Computed values

At the DFT (r2SCAN) level, an O atom (bonded to 3 In and 1 Zn; 2.66 Å from the defect) at an O vacancy (charge 0; the missing O was bonded to 3 In and 1 Ga; nearest metals Ga at 1.6 Å, In at 1.9 Å, In at 2.4 Å, In at 2.4 Å and Ga at 3.5 Å) in amorphous indium gallium zinc oxide with an atomic ratio of In:Ga:Zn = 2:1:2 (remark: not checked against measurements; a learned potential made the glass; with the core hole its sign may differ) shows an initial-state O 1s core-level binding energy shift relative to the O average in the defect-free film of 0.88 eV and a change in the atom's initial-state O 1s binding energy on introducing the defect of 0.38 eV. According to DFT (r2SCAN), an O atom (bonded to 3 In; 3.85 Å from the defect) at an O vacancy (charge +2; the missing O was bonded to 3 In; nearest metals In at 2.3 Å, In at 2.6 Å, In at 2.6 Å, Zn at 2.9 Å and In at 2.9 Å) in amorphous indium gallium zinc oxide with an atomic ratio of In:Ga:Zn = 5:1:3 (remark: not checked against measurements; a learned potential made the glass; without the cell's charged background, about 0.2 eV higher per unit of positive charge; with the core hole its sign may differ) has an initial-state O 1s core-level binding energy shift relative to the O average in the defect-free film of -0.06 eV and a change in the atom's initial-state O 1s binding energy on introducing the defect of 0.03 eV.